Computed values

HSE06+D3 gives trigonal molybdenum chloride MoCl6 (space group P-31m) (at 1 GPa) a cell parameter a of 6.003 Å, a c lattice constant of 5.515 Å, a ρ of 2.978 g/cc, an average distance from each atom to its closest neighbor of 2.272 Å, a shortest bond length from Cl to its first coordination sphere of 2.272 Å and a longest Cl bond length in the first coordination shell of 2.272 Å.
PBEsol+DMFT gives monoclinic barium chromium molybdenum oxide BaCrMoO6 (space group Cm) a largest long-lived d-shell local moment in the paramagnetic state of 1.834 Bohr magnetons and a largest instantaneous d-shell magnetic moment of 2.258 Bohr magnetons.
LDA gives MnPd (space group P4/mmm) (+2% biaxial strain in the (001) plane) (remark: not the ground state) a magnetic moment of 2.11 Bohr magnetons per atom.
r²SCAN predicts that In5AlP4Sb2 (space group Cm) (+0.5% uniaxial strain along [010]) has an atomic volume of 27.8 A^3/atom.
LAK predicts that Ca2RuBiO6 (space group C2/m) has a largest local magnetic moment (spin contribution) of 2.209 Bohr magnetons.
BEEF-vdW gives Cu2CdSnTe4 (space group I-42m) (-2.4% biaxial strain in the (110) plane) an atomic volume of 31.2 A^3/atom.
HSE06 gives tetragonal Ba6MgAu intermetallic (space group I4/mmm) an enthalpy of formation of -0.15 eV atom⁻¹.
PBEsol predicts that cubic zinc iridium germanide ZnIr2Ge (space group Fm-3m) has an atomic volume of 13.7 A^3/atom.
PBEsol predicts that tetragonal magnesium manganese selenide MgMnSe2 (space group P-4m2) ((001) plane strained biaxially by +1%) has an average in-plane stress (tensile positive) of 0.392 GPa.
HSE06 predicts that monoclinic TaRh2Al5 intermetallic (space group Cm) has an enthalpy of formation of -0.62 eV atom⁻¹.
PBEsol gives tetragonal ytterbium iron germanide YbFe2Ge2 (space group I4/mmm) (AFM, alternating (001) planes) (remark: doubtful) a DOS near E_F (about ±0.4 eV) of 2.694 states/eV per atom.
SOGGA11 gives monoclinic NbHfSe2Te2 (space group C2/m) ((100) plane strained biaxially by +1%) a DOS near E_F (about ±0.2 eV) of 0.503 states/eV per atom.